DFT results

monoclinic BiTe15Zr8 in Cm by r²SCAN → magnetization M 0.00 μB/atom